Calculated properties

Compound & Symmetry & Case & Theory & Remark & Computed electronic band gap [eV] & lab value \\
\hline
Y$_{3}$PdAl$_{5}$ & P$\bar{6}$2m & - & r2SCAN+SOC & - & 0.00 & - \\
Mg4NiCu2 & R-3m & (0001) surface, 21.0 Å film & HSE06 & - & 0.00 & - \\
AgAuSnTiTe$_{4}$ & C2 & - & optB88-vdW & - & 0.00 & - \\
ScPd & Cmcm & - & LDA & - & 0.00 & ScPd (CsCl type, Pm-3m): band gap 0 eV (a metal, no gap) \\
GeTe2 & I-42d & (110) surface, 8.3 Å film & GW (G0W0@r2SCAN) & doubtful & 0.67 & GeTe2 (cubic): optical gap 0.7 eV (film, annealed at 200 °C, crystallised, some Te-Te bonds, Tauc plot) \\
SrCuInSe3 & P21/m & (010) surface, 8.1 Å film & HSE06 & - & 2.26 & - \\
Sc2FeIn & P4/mmm & (110) surface, 6.7 Å film & LDA & - & 0.00 & - \\
Nb$_{2}$Mn$_{3}$Si & P6$_{3}$/mmc & - & r2SCAN & - & 0.00 & - \\